Computed values

According to r2SCAN+rVV10, amorphous Ta$_{17}$Ba$_{8.3}$Si$_{5.7}$Zr$_{2.3}$O$_{66.7}$ (remark: a learned potential made the glass) has a mass density (ρ) of 6.242 g/cc, an E of 71.019 GPa, a mean number of nearest neighbours around a cation of 6.005, a mean bond length of 2.221 angstrom and a formation energy relative to the pure elements of -3.179 eV per atom.
According to r2SCAN+rVV10, amorphous Si$_{0.544}$C$_{0.114}$N$_{0.342}$:H (21 at.% H, 2.401 g/cm3) (remark: a learned potential made the glass) has an E of 140.432 GPa, a mean bond length of 1.885 angstrom, a formation energy relative to the pure elements of -0.412 eV per atom and a pressure P of -1.195 GPa.